Computed values

Formula; Symmetry; Method; Result
Pd3Sn4; C2/m; r²SCAN; atomic volume 20.6 Å^3/atom
In2Al4As3PSb2; C2; PBEsol; bulk elastic modulus 62 GPa